DFT results

* NbNiAl2 in I-4m2, Hg substituting for Al (site 1 of 2), 1 in 18: GGA-PBE lattice parameter a 3.842 Å, unit-cell edge length c 8.129 Å, average bond length at the dopant site (12 nearest neighbors) 2.818 Å, ΔV/V (per-atom volumes) 1.164 %
* CaAlAs (calcium aluminum arsenide) in P3m1: GGA-PBEsol elastic stiffness coefficient c33 56.50 GPa, elastic stiffness coefficient c44 33.02 GPa, Poisson's ratio (Hill) 0.262, isotropic aggregate V_P 5.106 km s⁻¹, v_t (polycrystal) 2.900 km s⁻¹, elastic-constant Debye temperature T_D 333.1 K
* GeMoO₄ in Cmmm: GGA-PBE (remark: not the ground state) formation enthalpy -1.67 eV atom⁻¹
* ordered W₀.₅Mo₀.₅S₂ in R3m, neutral Li interstitial (Liᵢ), 24-atom supercell, referenced to the pure elements: GGA-PBE (remark: doubtful: it includes the strain energy of another functional's geometry) formation enthalpy -0.19 eV